amorphous SiO₂ surface carrying 4.1 × 10¹⁴ OH/cm², band of the Si-O stretch of OH bonded to Hf and Si (one mode per cell) at the reacting site before the step O-H* + O-HfBr3* → (O)2HfBr2* + HBr (earlier: HfBr4 binds at O-H and loses Br as HBr), 1.5 nm² surface cell by DFT (PBEsol) (remark: not checked against measurements; one small patch, and a learned potential made the glass; rough, from few k-points) -> IR intensity per cell summed over both in-plane directions 150 km/mol